{"formula": "NiPt2Pd3Fe2", "sg": "Amm2", "case": "[010] axis strained uniaxially by -3%", "xc": "PBEsol", "magnetic moment [μB per atom]": 0.96}
{"formula": "silver tetrachloroaurate", "sg": "C2/m", "xc": "evGW0@r2SCAN", "calculated smallest direct gap [eV]": 3.361}
{"formula": "LaCaSeS", "sg": "P4mm", "xc": "PBEsol", "density [g/cm³]": 4.814, "mean distance to the nearest neighbour [Å]": 2.868, "lattice constant a [Å]": 4.136, "lattice constant c [Å]": 11.70, "mean distance from the La site to its 6 nearest neighbours [Å]": 2.925}
{"formula": "RbCo3O6", "sg": "C2/m", "case": "+2% biaxial strain in the (010) plane", "xc": "PBEsol", "volume [Å³ per atom]": 13.7}
{"formula": "CdZn6Te7", "sg": "R3m", "xc": "MACE-MPA-0 (machine-learned potential)", "elastic constant C44 [GPa]": 15.81, "Poisson's ratio (Hill average)": 0.314, "longitudinal speed of sound in a polycrystal [km/s]": 3.566, "transverse speed of sound in a polycrystal [km/s]": 1.856, "elastic Debye temperature [K]": 197.2}
{"formula": "SiSe2", "sg": "I4/mcm", "xc": "r2SCAN+D3(BJ)", "electron effective mass [electron masses]": 0.58}
{"formula": "h-BN", "sg": "P63/mmc", "case": "-1.2% uniaxial strain along [1-100]", "xc": "r2SCAN+rVV10", "mean transverse strain [%]": 0.088}
{"formula": "Cd3MgO4", "sg": "Pmmm", "case": "biaxially strained by +3% in the (001) plane", "xc": "BLYP", "density of states within about 0.2 eV of the Fermi level [states/eV per atom]": 0.063}
{"formula": "CoNi3Cu4", "sg": "Cmm2", "xc": "BEEF-vdW", "magnetic moment [μB per atom]": 0.34}
{"formula": "Pt3Ni4", "sg": "Imm2", "xc": "PET-OMat-S (machine-learned potential)", "formation energy [eV per atom]": -0.05}
{"formula": "In2Ta3Zr3", "sg": "I4mm", "xc": "PBEsol", "volume [Å³ per atom]": 20.0}
{"formula": "C2H4N2S2", "sg": "P21/c", "xc": "rVV10", "electron effective mass [electron masses]": 1.34}
{"formula": "Pd4AuSc", "sg": "F-43m", "case": "in the unit cell of ErAuPd4", "xc": "r2SCAN", "Poisson's ratio (Hill average)": 0.328, "longitudinal speed of sound in a polycrystal [km/s]": 4.252, "transverse speed of sound in a polycrystal [km/s]": 2.149, "elastic Debye temperature [K]": 277.5}
{"formula": "CdZn4S2Se3", "sg": "R3m", "case": "-2.4% biaxial strain in the (0001) plane", "xc": "Stillinger-Weber (force field)", "energy relative to the unstrained cell [meV/atom]": 10.64, "mean in-plane stress, positive in tension [GPa]": -3.248}
{"formula": "CuNb2", "sg": "P6_3/mmc", "case": "10 GPa", "xc": "mBEEF", "density of states within about 0.2 eV of the Fermi level [states/eV per atom]": 0.817}
{"formula": "L21-AlNi2Ti", "xc": "HSE06", "density of states within about 0.2 eV of the Fermi level [states/eV per atom]": 0.621, "mean Fermi velocity [10⁵ m/s]": 4.127}